RPBE//rev-vdW-DF2 run on elementary step CH₂CHCHO* + O* → CH₂CHCO* + OH* on Ru(0001) finished: energy barrier measured from the isolated adsorbed reactants = 1.51 eV
r²SCAN+rVV10//rev-vdW-DF2 run on reaction hfac* + O* → CF3C(O)CC(CF3)O* + OH* on Rh(111), hfac: hexafluoroacetylacetonate (remark: the same calculation in rev-vdW-DF2 missed its lab check; the slab's lower magnetic state isn't used) finished: energy barrier measured from the isolated adsorbed reactants = 1.65 eV
RPBE//rev-vdW-DF2 run on step NH₃* + F* → NH₂* + HF* on Mo(321) with a preadsorbed F coverage of 7.2 nm⁻², 1.11 nm² surface supercell finished: energy barrier measured from the isolated adsorbed reactants = 1.40 eV, change in transition-state energy from the clean surface, with both energies relative to the gas = 0.93 eV
rev-vdW-DF2 run on surface reaction SiF* + H* → HF* + Si* on the Ir(211) surface (remark: this method missed its lab check) finished: energy barrier measured from the isolated adsorbed reactants = 2.15 eV